DFT results

Q: What does r2SCAN give for SrCa2PdPt6B2 (R-3m)?
A: The energy of formation is -0.85 eV per atom.

Q: What does r2SCAN+rVV10 give for C₅H₅Br₃GaN (P2₁/c, #14)?
A: The energy of formation is -0.31 eV per atom.